Calculated properties

With RPBE, we obtain for orthorhombic cobalt monophosphide(011) a nitrogen adsorption energy calculated with the RPBE functional of 1.35 eV.
Calculations on the (111) surface of Eu3Ge5 (space group Cmcm) with RPBE yield a nitrogen adsorption energy calculated with the RPBE functional of -0.02 eV.
With RPBE, we obtain for tetragonal intermetallic MnCo3Al2(110) (space group P4/mmm) a nitrogen adsorption energy calculated with the RPBE functional of -1.14 eV.
With RPBE, we obtain for hexagonal intermetallic Ru4Ir3(0001) (space group P6_3/m) a nitrogen adsorption energy calculated with the RPBE functional of -0.69 eV.